Mn6Pt5Ni (Pmmm) by SCAN => magnetic moment 2.3 μB per atom
KEuPt2As2 (P-3m1) by PBE => magnetic moment 1.2 μB per atom
PrAlSn (I4_1md), (001) biaxial strain, ε = +1.5% by PBE => magnetic moment 0.8 μB per atom
MoReS2Se2 (P-6m2) by r2SCAN => magnetic moment 0.1 μB per atom
RbMnSbO4 (Pnma) by PBE+U => magnetic moment 0.0 μB per atom
Co2Pd (P-3m1) by SCAN => magnetic moment 1.3 μB per atom
TaVSe5 (I4mm), at 3 gigapascals by TPSS => magnetic moment 0.1 μB per atom
CoAu2Cu (C2/m), +2% biaxial strain in the (100) plane by PBEsol => magnetic moment 0.4 μB per atom